First-principles data

ZnEt2 adsorbed on bare β-Si3N4(10-10) (coverage 0.76 per nm², reacted: split into ZnC2H5 (on N) and C2H5 (on Si), 1 Zn-C bond opened) was studied in rev-vdW-DF2//r2SCAN+rVV10 (remark: not checked against measurements; other products may be lower), where its adsorption energy of the reacted state relative to the gas-phase molecule (negative if exothermic) equals -4.75 eV.